c-BN, Mn_B, charge -1, spin 5/2, about Td symmetry, nucleus: N with 4 B at 1.54 to 1.57 Å, 3.99 Å from the atom with the most spin, mean of 12 alike / r2SCAN on HSE06 geometries (remark: in a test radical the isotropic part was over 25% off the all-electron value) / isotropic hyperfine parameter A_iso of ¹⁴N: 1.10 MHz / dipolar hyperfine coupling T of ¹⁴N (A∥ = A_iso + 2T): 0.17 MHz